formula, theory, energy from the start [eV]
"Si: silicon with 1 O and 2 H added, and 1 Si removed, structure 646e57", r²SCAN, -0.22